Formula & Space group & Theory & Remark & Result \\
\hline
B$_{5}$PAsSb$_{3}$ & R3m, #160 & PBEsol & - & directional harmonic mean hole mass ⟨1/m$_{h}$*⟩⁻¹ 0.230 m_0 \\
ordered BeSe$_{0.75}$S$_{0.25}$ & I4mm, #107 & rVV10 & - & directional harmonic mean hole mass ⟨1/m$_{h}$*⟩⁻¹ 0.504 m_0; arithmetic mean of the Voigt and Reuss shear moduli 21.33 GPa; isotropic Young's modulus in the Voigt–Reuss–Hill (VRH) scheme 52.01 GPa; max. Γ phonon freq. (computed cell) 617.2 cm^-1; mixing energy relative to BeSe and BeS in the P4/nmm structure 3.496 meV/atom; polycrystalline Poisson's ratio ν (Hill average) 0.219 \\
Ba$_{2}$LaAsO$_{6}$ & C2/m, #12 & r²SCAN+D3(BJ)-ATM & doubtful & directional harmonic mean hole mass ⟨1/m$_{h}$*⟩⁻¹ 1.745 m_0 \\
ScYAl$_{2}$N$_{4}$ & P2/m, #10 & TM & - & directional harmonic mean hole mass ⟨1/m$_{h}$*⟩⁻¹ 0.449 m_0 \\
CsTaOCl$_{4}$ & C2, #5 & r2SCAN & doubtful & directional harmonic mean hole mass ⟨1/m$_{h}$*⟩⁻¹ 2.069 m_0 \\
Sr$_{2}$MgCrO$_{6}$ & I4/m, #87 & TASK & doubtful & directional harmonic mean hole mass ⟨1/m$_{h}$*⟩⁻¹ 1.445 m_0 \\
ordered Hg$_{0.2}$Zn$_{0.8}$S & I$\bar{4}$m2, #119 & r2SCAN & - & directional harmonic mean hole mass ⟨1/m$_{h}$*⟩⁻¹ 0.399 m_0 \\
Y$_{3}$CuO$_{6}$ & P2/m, #10 & MS-PBEl & doubtful & directional harmonic mean hole mass ⟨1/m$_{h}$*⟩⁻¹ 1.220 m_0 \\
Al$_{2}$TeSe$_{4}$ & I4/m, #87 & MS2 & - & directional harmonic mean hole mass ⟨1/m$_{h}$*⟩⁻¹ 0.969 m_0 \\
La$_{2}$SSe$_{2}$ & Immm, #71 & r2SCAN & doubtful & directional harmonic mean hole mass ⟨1/m$_{h}$*⟩⁻¹ 0.515 m_0 \\
Ga2Se5 & I4/m & PBEsol & - & directional harmonic mean hole mass ⟨1/m$_{h}$*⟩⁻¹ 0.536 m_0; arithmetic mean of the Voigt and Reuss shear moduli 23.67 GPa; isotropic Young's modulus in the Voigt–Reuss–Hill (VRH) scheme 54.65 GPa; elastic stiffness coefficient c$_{11}$ 58.36 GPa; elastic stiffness coefficient c$_{12}$ -5.37 GPa \\
In2AuAlSb2P2 & P1 & r²SCAN+rVV10 & - & directional harmonic mean hole mass ⟨1/m$_{h}$*⟩⁻¹ 0.467 m_0 \\
MgGa$_{2}$Se$_{4}$ & I$\bar{4}$2m, #121 & PBEsol & doubtful & directional harmonic mean hole mass ⟨1/m$_{h}$*⟩⁻¹ 0.327 m_0 \\
AgHg$_{2}$GaSe$_{4}$ & I$\bar{4}$2m, #121 & HSE06 & - & directional harmonic mean hole mass ⟨1/m$_{h}$*⟩⁻¹ 0.173 m_0 \\
InGa$_{2}$Al$_{2}$N$_{5}$ & Imm2, #44 & PBEsol & doubtful & directional harmonic mean hole mass ⟨1/m$_{h}$*⟩⁻¹ 0.523 m_0 \\
Pb2SnZnTe4 & Pm & TASK & - & directional harmonic mean hole mass ⟨1/m$_{h}$*⟩⁻¹ 0.599 m_0 \\
Rb$_{2}$ScInI$_{2}$Br$_{4}$ & P$\bar{1}$, #2 & r2SCAN & - & directional harmonic mean hole mass ⟨1/m$_{h}$*⟩⁻¹ 0.747 m_0; max. Γ phonon freq. (computed cell) 233.6 cm^-1; mixing energy relative to Rb$_{2}$ScInI$_{6}$ and Rb$_{2}$ScInBr$_{6}$ in the R$\bar{3}$ structure -6.069 meV/atom \\
CsNaLiTaS$_{4}$ & I$\bar{4}$, #82 & LDA & - & directional harmonic mean hole mass ⟨1/m$_{h}$*⟩⁻¹ 1.254 m_0; max. Γ phonon freq. (computed cell) 441.1 cm^-1 \\
Mg$_{3}$HgS$_{2}$Te$_{2}$ & P3m1, #156 & LAK & - & directional harmonic mean hole mass ⟨1/m$_{h}$*⟩⁻¹ 0.296 m_0 \\
Tl$_{2}$PtBr$_{4}$Cl$_{2}$ & I4/mmm, #139 & PBEsol & doubtful & directional harmonic mean hole mass ⟨1/m$_{h}$*⟩⁻¹ 0.968 m_0 \\
Al6WO12 & R-3 & HISS & doubtful & directional harmonic mean hole mass ⟨1/m$_{h}$*⟩⁻¹ 1.002 m_0 \\
Ga$_{2}$BP$_{3}$ & P3m1, #156 & PBEsol & - & directional harmonic mean hole mass ⟨1/m$_{h}$*⟩⁻¹ 0.241 m_0; arithmetic mean of the Voigt and Reuss shear moduli 65.11 GPa; isotropic Young's modulus in the Voigt–Reuss–Hill (VRH) scheme 160.8 GPa; elastic stiffness coefficient c$_{11}$ 183.7 GPa; elastic stiffness coefficient c$_{12}$ 54.75 GPa \\
MgLiAgTiSe$_{4}$ & I$\bar{4}$, #82 & PBEsol & - & directional harmonic mean hole mass ⟨1/m$_{h}$*⟩⁻¹ 1.126 m_0; arithmetic mean of the Voigt and Reuss shear moduli 9.71 GPa; isotropic Young's modulus in the Voigt–Reuss–Hill (VRH) scheme 27.05 GPa; elastic stiffness coefficient c$_{11}$ 53.29 GPa; elastic stiffness coefficient c$_{12}$ 36.51 GPa; elastic stiffness coefficient c$_{13}$ 36.99 GPa \\
CaAl$_{2}$Te$_{4}$ & P4/nbm, #125 & r²SCAN+D4 & - & directional harmonic mean hole mass ⟨1/m$_{h}$*⟩⁻¹ 0.512 m_0 \\
Al$_{2}$NP & Pmc2$_{1}$, #26 & r2SCAN & - & directional harmonic mean hole mass ⟨1/m$_{h}$*⟩⁻¹ 0.448 m_0 \\
RbGaBr6 & P1 & LDA & - & directional harmonic mean hole mass ⟨1/m$_{h}$*⟩⁻¹ 1.658 m_0 \\
Mg3GeS4 & I-42m & PBEsol & - & directional harmonic mean hole mass ⟨1/m$_{h}$*⟩⁻¹ 0.871 m_0 \\
Pb$_{4}$SnS$_{4}$Se & R$\bar{3}$m, #166 & HISS & doubtful & directional harmonic mean hole mass ⟨1/m$_{h}$*⟩⁻¹ 0.122 m_0 \\
AuIn$_{4}$AlTe$_{8}$ & P$\bar{4}$2m, #111 & mBEEF & doubtful & directional harmonic mean hole mass ⟨1/m$_{h}$*⟩⁻¹ 0.804 m_0 \\
Mo$_{3}$S$_{2}$SeTe$_{3}$ & Cm, #8 & r²SCAN+rVV10 & - & directional harmonic mean hole mass ⟨1/m$_{h}$*⟩⁻¹ 1.115 m_0 \\
Na$_{3}$LuO$_{3}$ & Pm$\bar{3}$m, #221 & OFR2 & - & directional harmonic mean hole mass ⟨1/m$_{h}$*⟩⁻¹ 0.676 m_0 \\
Na$_{2}$TlBiI$_{6}$ & R3, #146 & vdW-DF-C09 & - & directional harmonic mean hole mass ⟨1/m$_{h}$*⟩⁻¹ 0.730 m_0 \\